Simulation summary

r²SCAN gives Ta3Nb4In (space group P4/mmm) a DOS(EF) of 1.01 per eV per atom.